crystal & space group & system & method & remark & result \\
\hline
orthorhombic antimony selenide & - & Er dopant on a Sb site, 4c Wyckoff site, 6 Se neighbors, mean distance 2.95 Å & HSE06 & a charge may not be stable & q_min (lowest stable charge state) -2 e \\
BMe3 adsorbed on α-quartz SiO2(0001) with 9.7 geminal silanols per nm² & - & molecular adsorption, coverage 0.70 nm⁻² & r2SCAN+rVV10 & - & shortest adsorbate-surface B(ads)···O(surf) contact (non-bonded) 2.44 angstrom \\
gaseous TaH4 & - & name: tantalum tetrahydride & ωB97M-V without VV10//ωB97X-D3(BJ) & - & molecular dipole moment 0.00 D \\
cobalt & P6_3/mmc & (0001) cleavage through a layer of substitutional Re on Co sites, Re coverage 4.78 atoms nm⁻² or 1 per 4 primitive 1×1 cells, no net cell charge, cleavage through a 1.98 Å interlayer gap, Re on the relaxed free surface after separation & PBEsol & - & E_vac − EF (of the face with Re) 5.3 eV \\
rutile tin dioxide & - & C dopant on a Sn site & r²SCAN & this charge state isn't settled & nearest-neighbor C-O distance (charge state +2) 1.28 angstrom; off-center distance of the C dopant, charge state +2 1.20 angstrom \\
iridium monosilicide (001) surface & Pnma & outer planes as cut: Si/Si/Ir/Ir at depths of 0.0/0.8/1.7/2.3 Å, axes: 5.6 × 3.3 × 6.3 Å & RPBE//rev-vdW-DF2 & not checked against measurements & specific surface energy (at mid-range chemical potentials) 2.2 J/m^2 \\
bilayer of H-WSTe (S-W-Te from the bottom) on WSe2 in AbA AcA stacking & - & anion positions in capital letters, lowest plane first, strained to remove the lattice mismatch & LDA & not checked against measurements & E − E(AbA BaB) 70.83 meV per unit cell; interlayer separation measured between the facing planes of atoms 3.654 angstrom; electrostatic potential offset between vacuum plateaus (top minus bottom) 1328.8 mV \\
zincblende cadmium sulfide & - & Zn interstitial defect & r2SCAN with HSE06 band edges & a further charge may be stable; a lower state may be missing & highest stable charge state 2 e; q_min (lowest stable charge state) 0.00 e \\
substitutional nitrogen impurity (N_O) in an amorphous oxide of Ga and Zn in the atomic ratio 1:5 & - & fourfold O site in the pristine host, with Ga at 1.87 Å and Zn at 2.02, 2.03 and 2.12 Å & HSE06 & a learned potential made the glass; not checked against measurements, and a related check on crystals missed; the RPA puts such levels lower in energy; one site in one model & trap depth Ec − Et (+1/-1) 1.20 eV \\
gaseous RhF5 & - & name: rhodium pentafluoride & B2GP-PLYP-D3(BJ)//ωB97X-D3(BJ) & - & relative electronic energy of the quintet state (triplet = 0) 0.45 eV \\
amorphous oxide with a metal composition of In:Ga:Zn = 3:2:1 & - & O atom (bonded to 3 In and 1 Ga; 3.14 Å from the defect) at interstitial H (charge +1; as a hydroxyl; nearest metals In at 2.5 Å, In at 2.7 Å, In at 2.7 Å, In at 2.9 Å and Ga at 2.9 Å) & HSE06 on r2SCAN geometries & such values missed their lab check; a learned potential made the glass & C_Q(¹⁷O) -3.02 MHz \\
one Zn atom on a free-standing trigonal-prismatic (1H) WSe2 monolayer missing two adjacent Se atoms from its upper face & - & adatom site after deposition from below & r2SCAN+rVV10 & this method missed its lab check & height above the mid-plane of the sheet -4.54 angstrom \\
gas-phase reaction between WO2Cl2 and N2H4 yielding the addition product WO(NH2NH)(OH)Cl2 & - & - & transition-state theory with Eckart tunneling on r2SCAN-D4//ωB97X-D3(BJ) & not checked against measurements; may be far slower at low pressure & log10 of the high-pressure-limit rate constant (cm³ molecule⁻¹ s⁻¹) at 100 °C -18.2; log10 of the high-pressure-limit rate constant (cm³ molecule⁻¹ s⁻¹) at 200 °C -17.6; log10 of the high-pressure-limit rate constant (cm³ molecule⁻¹ s⁻¹) at 300 °C -17.2; log10 of the high-pressure-limit rate constant (cm³ molecule⁻¹ s⁻¹) at 400 °C -16.8 \\
reaction Mo(CH2CHCH2)Cp(CO)2* → Mo(cyclo[CCHCHCHCH])(CH2CHCH2)(CO)2* + H* on Mo(110) precovered with 1.7 CH2CHCH2 per nm² & - & simulation cell of 1.75 nm² in the surface plane & r2SCAN+rVV10//rev-vdW-DF2 & the same calculation in rev-vdW-DF2 missed its lab check on clean surfaces' barriers & transition-state energy referenced to the vapour-phase reactant -4.11 eV; transition-state destabilization relative to the clean surface, both energies referenced to the gas (positive = less stable) 0.53 eV \\
MoO2Br2* + SiCl3* → MoO2Br* + SiBrCl3* on tetragonal MoSi2(112) (Si termination) & - & - & harmonic transition-state theory on RPBE//rev-vdW-DF2 & the surface itself rearranges; further bonds break past the saddle & log10 of the reverse reaction rate per site in s⁻¹ at unit coverages and 300 °C 4.5 \\
individual gold atom adsorbed on TiN(111) with a full oxygen adlayer continuing the nitrogen sublattice & - & - & transition-state theory on rev-vdW-DF2 & the same calculation in r2SCAN+rVV10 missed its lab check on barriers; the adatom is metastable, as it's lower once it enters or rearranges the surface; an idealized termination; the prefactor is assumed, and may be tenfold off; only a scale, as the barrier is under 3 kT & rate constant k_hop(250 °C) per path, easiest direction 5.6e+11 s⁻¹; rate constant k_hop(400 °C) per path, easiest direction 1.4e+12 s⁻¹ \\